Simulation summary

The etch step *MoBr3 + *Br → MoBr4(g) (the Mo is an adatom, and takes Br from the terrace) on (110) surface of molybdenum carrying 0.9 Br per nm² on the terrace (cell area 1.12 nm²) was studied in r2SCAN+rVV10 (remark: not checked against measurements; the initial surface has a lower form; the open-shell product is less sure), where its ΔE_rxn (to separated products) equals 6.81 eV.
Within rev-vdW-DF2//r2SCAN+rVV10, the reaction O-H* + MoO2Br2 → O-MoO2Br* + HBr at a full inhibitor layer of aniline (bound by aniline + OH* → C6H6N* + H2O; 4.5 per nm²) on amorphous Al2O3 with 7.2 OH per nm² (1.11 nm² cell) (remark: not checked against measurements; one patch of a glass that a learned potential made; the slab has a lower form) is found to have a ΔE_rxn (separated reactants → separated products) of 0.83 eV.
Within rev-vdW-DF2, Si2H6* → SiH3SiH2* + H* on Ru(0001) precovered with 5.9 O/nm² (A = 1.02 nm²) (remark: not checked against measurements; an adsorbate has partly split; it may split as it lands) is found to have a reaction energy E_rxn, non-interacting separate adsorbates of 0.00 eV.
Within HSE06-D3(BJ)//r2SCAN+rVV10, the reaction [C4H9O3P]H* + HfCp(NMe2)3 → [C4H9O3P]Hf(C5H5)(NMe2)2* + HNMe2 (HfCp(NMe2)3 = (cyclopentadienyl)tris(dimethylamido)hafnium) at a full inhibitor layer of butylphosphonic acid (bound by BuPO3H2 + OH* → PC4H10O3* + H2O; 3.4 per nm²) on amorphous SiO2 with 4.1 OH per nm² (1.45 nm² cell) (remark: not checked against measurements; one patch of a glass that a learned potential made; the slab has a lower form) is found to have a reaction energy from the separated reactants to the adsorbed products of -1.91 eV and a ΔE_rxn (separated reactants → separated products) of -1.54 eV.
The etch step (*O)2(*SiH)SiH + F2(g) → (*O)2SiHF + *SiHF (F2 breaking the Si-Si dimer bond; O inserted in two of its back bonds) on Si(100)-(2×1) surface with every surface dimer terminated by one H per atom (cell area 1.18 nm²) was studied in r2SCAN+rVV10 (remark: not checked against measurements), where its reaction energy referenced to the separated reactants equals -8.72 eV and its reaction energy from the separated reactants to the product, at the best site found equals -8.77 eV.
Within RPBE//rev-vdW-DF2, the bond scission of adsorbed Rh(CH2CHCH2)(CO)2 that gives Rh(CH2CHCH)(CO)2* and H* on rhodium (111) (remark: this method puts whole depositions too far uphill) is found to have a reaction energy E_rxn, non-interacting separate adsorbates of 0.27 eV.
breakdown of CH2CH(CH)O already adsorbed on iridium (111) into CH2CHO* and CH* was studied in rev-vdW-DF2 (remark: not checked against measurements), where its reaction energy E_rxn, non-interacting separate adsorbates equals -1.12 eV.
Within r2SCAN+rVV10//rev-vdW-DF2, the surface reaction AlH3I* → AlH2I* + H* on the Al-terminated γ-TiAl(110) surface (remark: this method puts whole depositions too far uphill; a bond is so stretched that an adsorbate may be little more than its pieces; the slab's lower magnetic state isn't used) is found to have a reaction energy E_rxn, non-interacting separate adsorbates of -0.32 eV.
Within optB88-vdW//rev-vdW-DF2, the dissociation of adsorbed SiH2Cl into adsorbed SiH2 and adsorbed Cl on the Si-terminated (021) surface of C49-TiSi2 (indexed with a < c < b) (remark: not checked against measurements) is found to have a reaction energy E_rxn, non-interacting separate adsorbates of -0.24 eV.
the reaction NH2* + NH* → NH3* + N* on Mo/N-terminated β-Mo2N(001) was studied in rev-vdW-DF2 (remark: not checked against measurements; the program warned about an electronic state), where its reaction energy E_rxn, non-interacting separate adsorbates equals 0.19 eV.
The ligand transfer O* + PCl3 → O-PCl2* + Cl*, which hands Cl to a top Hf atom (originally bonded to 5 O) on clean amorphous HfO2 surface (cell area 1.19 nm²) was studied in RPBE//r2SCAN+rVV10 (remark: not checked against measurements; one patch of a glass that a learned potential made), where its reaction energy referenced to the separated reactants equals -1.26 eV and its reaction energy from the separated reactants to the product, at the best site found equals -1.84 eV.
CH3C(CH3)NC* decomposition to CH3C(CH2)NC* + H* over Ni/Si-terminated NiSi(111) with 13.0 atoms/nm² of predeposited silicon (A = 1.16 nm²) was studied in rev-vdW-DF2 (remark: not checked against measurements; the surface itself rearranges), where its reaction energy E_rxn, non-interacting separate adsorbates equals -0.14 eV.
Within HSE06-D3(BJ)//r2SCAN+rVV10, the reaction O-[C3H9Si]* + MoCl5 → O-MoCl4* + [C3H9Si]Cl at a full inhibitor layer of (dimethylamino)trimethylsilane (bound by SiMe3(NMe2) + H* → SiC3H9* + C2H7N; 3.0 per nm²), less one molecule per cell, on hydroxylated m-ZrO2(-111) with 4.5 × 10¹⁴ bridging OH/cm² (supercell area of 1.33 nm²) (remark: not checked against measurements; other bonds change too) is found to have a reaction energy from the separated reactants to the adsorbed products of -3.34 eV and a ΔE_rxn (separated reactants → separated products) of -2.58 eV.
H loss from cyclo[C(CHCH)CHCHCHCH]* to the surface, giving cyclo[C(CHC)CHCHCHCH]* + H*, on Ni(111) was studied in rev-vdW-DF2 (remark: not checked against measurements), where its reaction energy E_rxn, non-interacting separate adsorbates equals -0.04 eV.